Computed values

## CoZrRuO<sub>6</sub> (space group P312)
r2SCAN+U results
maximum magnetic moment on an individual atom: 1.52 μB
magnetization: 0.00 T
FM stabilisation energy against the most favourable competing order: -41 meV per magnetic atom

## Li<sub>5</sub>N (space group C2/c)
DFT-r2SCAN results
average volume per atom: 16.0 Å³/atom

## ZrC<sub>2</sub>N<sub>4</sub> (space group Pca2<sub>1</sub>)
r2SCAN+rVV10 results
theoretical density: 4.28 g cm⁻³
energy relative to the most stable decomposition products: 48 meV atom⁻¹
cohesive energy of the solid: 6.43 eV/atom

## PdB<sub>3</sub> (space group C2/m)
DFT-r2SCAN results
average volume per atom: 8.8 Å³/atom

## Sr<sub>3</sub>V<sub>2</sub>MoGe<sub>3</sub> (space group Pmm2)
DFT-r2SCAN results
theoretical density: 5.15 g cm⁻³
energy relative to the most stable decomposition products: 132 meV atom⁻¹
cohesive energy of the solid: 3.96 eV/atom
density of states at the Fermi level: 0.33 per eV per atom

## LiAlH<sub>4</sub> (space group Pnma)
DFT-r2SCAN results
average E<sub>des</sub> (full H<sub>2</sub> desorption): 0.49 eV per molecule
total releasable H<sub>2</sub> content by weight: 10.62 %

## YCu3O3 (space group P4/nmm)
DFT-r2SCAN results
maximum magnetic moment on an individual atom: 0.40 μB
magnetization: 0.00 T
magnitude of the spin polarization at the Fermi level: 0.00 %
FM stabilisation energy against the most favourable competing order: -25 meV per magnetic atom

## MnFe<sub>3</sub>B<sub>4</sub> (space group Pm)
DFT-r2SCAN results
maximum magnetic moment on an individual atom: 2.44 μB
magnetization: 1.52 T
magnitude of the spin polarization at the Fermi level: 22 %
FM stabilisation energy against the most favourable competing order: 10 meV per magnetic atom

## AlTaWO7 (space group Cc)
r2SCAN+rVV10 results
net magnetic moment μ: 0.00 μ_B/atom

## KCuVOF<sub>5</sub> (space group Cc)
r2SCAN+U results
E<sub>form</sub>: -2.59 eV/atom

## Ca<sub>2</sub>SiO<sub>4</sub> (space group P4/mmm)
DD-r2SCANH results
excess of the smallest direct bandgap over the fundamental bandgap at the DD-r2SCANH level: 0.65 eV

## ZnTiN<sub>2</sub> (space group I-42d)
DFT-r2SCAN results
energy released on O<sub>2</sub> uptake: 6.07 eV per molecule
first-step O<sub>2</sub> uptake by mass: 34.0 %

## LiGaS<sub>2</sub> (102) (space group I-42d)
DFT-r2SCAN results
surface energy per unit area: 0.62 J m-2

## Li<sub>2</sub>SrNiCuN<sub>2</sub> (space group Amm2)
a learned potential, on a structure that the potential relaxed and DFT didn't results
volume after relaxation with a machine-learning interatomic potential instead of DFT: 13.48 Å³/atom
MLIP formation energy (MLIP-relaxed structure, no DFT relaxation): -0.418 eV/atom
machine-learned force field energy above the hull of competing phases (MLFF-optimised geometry, not optimised by DFT): 18 meV atom⁻¹

## Fe3Mo2O9 (space group P21)
r2SCAN+U results
E<sub>form</sub>: -1.74 eV/atom

## zinc-blende AlP (space group F-43m)
DFT-r2SCAN results
E<sub>form</sub>: -0.75 eV/atom
experimental value: formation enthalpy -39.8 kcal/mol (298 K)

## LiCuBe<sub>4</sub> (111) (space group F-43m)
DFT-r2SCAN results
surface energy per unit area: 2.09 J m-2

## AgCrVO<sub>4</sub> (space group Pma2)
r2SCAN+U results
remark: the magnetic order is undecided
maximum magnetic moment on an individual atom: 2.36 μB
magnetization: 0.12 T
magnitude of the spin polarization at the Fermi level: 6 %
FM stabilisation energy against the most favourable competing order: -3 meV per magnetic atom

## FeB<sub>3</sub>O<sub>6</sub> (space group P6<sub>3</sub>/mmc)
r2SCAN+U results
mean discharge potential against lithium with a lower cut-off of 1.5 V: 2.50 V
capacity for lithium uptake on discharge to 1.5 V: 436 mAh/g
relative volume change upon reaction with lithium down to 1.5 V: -23 %
capacity fraction attributable to Fe if fully reduced: 100 %

## Co3MoN4 (space group P-43m), (111) surface
DFT-r2SCAN results
surface energy per unit area: 1.38 J m-2

## Li<sub>3</sub>Mg<sub>2</sub>Ni<sub>2</sub>RuO<sub>8</sub> (space group Cmm2)
r2SCANh results
average volume per atom: 8.9 Å³/atom

## Ti2SnO5 (space group I4mm)
r2SCAN+rVV10 results
net magnetic moment μ: 0.00 μ_B/atom

## Ta3Mn3C (space group I41md), double counting: fixed, bands: pbesol, kelvin: 600
PBEsol+DMFT at 600 K with a fixed double counting, paramagnetic results
paramagnetic DMFT band gap: 0.0 eV
effective mass enhancement from dynamical mean-field theory: 2.42
DMFT electronic specific heat coefficient per formula unit: 68.0 mJ/(mol K²)
long-time local moment from DMFT: 1.64 μB
equal-time local moment from DMFT: 2.59 μB

## MoSi2-type FeAl<sub>2</sub>, double counting: fixed, bands: pbesol, kelvin: 600
PBEsol+DMFT at 600 K with a fixed double counting results
magnetic-ion character at the poorer band edge in DMFT, set to 0 if gapless or if a wide band determines the gap: 0.00 %